C in No. 227, Ru_i defect
functional: r2SCAN
distance from the Ru atom to its nearest neighbour, C (charge +2): 1.77 Å
distance from the Ru atom to its nearest neighbour, C (charge +1): 1.77 Å
distance from the Ru atom to its nearest neighbour, C (charge -1): 1.79 Å